Computed values

Formula & Space group & Functional & Result \\
\hline
BaBe2B2O6 & Fddd & r2SCAN & 5p-projected electron count per Ba site in the occupied bands 5.9; barium 5p band centre (filled states only, valence band top at zero) -10.19 eV; 2p-projected electron count per B site in the occupied bands 1.1; boron 2p band centre (filled states only, valence band top at zero) -4.27 eV; 2p-projected electron count per O site in the occupied bands 5.0; oxygen 2p band centre (filled states only, valence band top at zero) -2.61 eV \\
Ir3HfBa4O12 & R-3m & r2SCAN & 5p-projected electron count per Ba site in the occupied bands 5.9; occupied Ba 5p band center relative to the Fermi level -12.16 eV; 5d-projected electron count per Hf site in the occupied bands 1.8; occupied Hf 5d band center relative to the Fermi level -4.43 eV; 5d-projected electron count per Ir site in the occupied bands 6.7; occupied Ir 5d band center relative to the Fermi level -3.89 eV \\
Pt2Sc2Ca & I4/mmm & r2SCAN & 3d-projected electron count per Sc site in the occupied bands 1.9; occupied Sc 3d band center relative to the Fermi level -2.40 eV; 5d-projected electron count per Pt site in the occupied bands 9.1; occupied Pt 5d band center relative to the Fermi level -3.81 eV \\
ZnPtIr2Mg2Y3 & Amm2 & r2SCAN & 3d-projected electron count per Zn site in the occupied bands 10; occupied Zn 3d band center relative to the Fermi level -7.30 eV \\